Computed values

Compound  Method  Remark  Result
glassy Si$_{20.5}$B$_{18.1}$O$_{47.9}$N$_{13.5}$  r²SCAN with HSE06's shift  a learned potential made the glass  theoretical optical gap E$_{opt}$ from Tauc extrapolation 5.16 eV; RI at 633 nm 1.563
amorphous B43Al29Si28 oxynitride with 40% N  r²SCAN with HSE06's shift  a learned potential made the glass  theoretical optical gap E$_{opt}$ from Tauc extrapolation 5.15 eV; RI at 633 nm 1.711
glassy germanium-tellurium-sulfur (35 at.% Ge, 27 at.% Te and 38 at.% S)  r²SCAN with HSE06's shift  a learned potential made the glass; this method failed a lab check: Tauc gap, between like materials  theoretical optical gap E$_{opt}$ from Tauc extrapolation 0.851 eV
amorphous Si69Zr24B7 oxide  r2SCAN  a learned potential made the glass  zero-frequency dielectric constant 5.93
glassy Al$_{15.5}$Si$_{14}$Mg$_{5.8}$Y$_{3.1}$O$_{61.6}$  a learned potential  -  ρ 2.849 g/cc; number of atoms per unit volume 77.64 atoms/nm³; average cation coordination number 4.446
glassy SiC$_{2.167}$N$_{0.167}$ (mass density 2.981 g cm⁻³)  r²SCAN+rVV10  a learned potential made the glass  elastic modulus 340 GPa; average atomic coordination 3.71; bond length (mean) 1.748 angstrom; formation energy relative to the pure elements 0.348 eV atom⁻¹; p 3.8 GPa
amorphous Ge9Se55Te36  r²SCAN+rVV10  a learned potential made the glass  ρ 4.885 g/cc; elastic modulus 15.6 GPa; average atomic coordination 2.25; bond length (mean) 2.529 angstrom; formation energy relative to the pure elements 0.0219 eV atom⁻¹
glassy Ta$_{18.6}$Bi$_{14}$O$_{67.4}$  r²SCAN with HSE06's shift  a learned potential made the glass  theoretical optical gap E$_{opt}$ from Tauc extrapolation 4.07 eV; RI at 633 nm 2.254
amorphous La54Zr46 oxide  r2SCAN  a learned potential made the glass  zero-frequency dielectric constant 26.1
glassy germanium-antimony-sulfur (15 at.% Ge, 22 at.% Sb and 63 at.% S)  r²SCAN+D3  a learned potential made the glass  energy of formation (E$_{form}$) -0.255 eV atom⁻¹
glassy Si$_{23.4}$La$_{14.4}$O$_{49.8}$N$_{12.4}$  r²SCAN with HSE06's shift  a learned potential made the glass  RI at 633 nm 1.855
glassy Si$_{27.6}$K$_{7.1}$Al$_{2.6}$O$_{62.7}$  r²SCAN with HSE06's shift  a learned potential made the glass  theoretical optical gap E$_{opt}$ from Tauc extrapolation 6.68 eV; RI at 633 nm 1.481
glassy Hf0.8Al0.2O0.76N0.76  r²SCAN with HSE06's shift  a learned potential made the glass  theoretical optical gap E$_{opt}$ from Tauc extrapolation 3.44 eV; RI at 633 nm 2.391
amorphous Zn40Si30W20Sn10 oxide  r²SCAN+rVV10  a learned potential made the glass  ρ 4.977 g/cc; elastic modulus 71.9 GPa; average cation coordination number 4.55; bond length (mean) 1.871 angstrom; formation energy relative to the pure elements -2.22 eV atom⁻¹
glassy Si$_{24.9}$Al$_{6.1}$Ca$_5$O$_{64}$  r²SCAN with HSE06's shift  a learned potential made the glass  theoretical optical gap E$_{opt}$ from Tauc extrapolation 6.96 eV; RI at 633 nm 1.530
glassy Ta$_{15.9}$Bi$_{9.6}$Ti$_{3.8}$Nb$_{2.5}$O$_{68.2}$  r²SCAN+rVV10  a learned potential made the glass  ρ 7.373 g/cc; elastic modulus 69.2 GPa; average cation coordination number 5.74; bond length (mean) 2.076 angstrom; formation energy relative to the pure elements -2.65 eV atom⁻¹